DFT results

ScFe5 intermetallic (P6/mmm, No. 191) was studied in MACE-MPA-0 (machine-learned potential), where its ΔHf equals -0.06 eV/atom. the hafnium titanium nitride HfTiN2 (Pmmn, No. 59) was studied in vdW-DF-C09, where its calculated band gap equals 0.00 eV.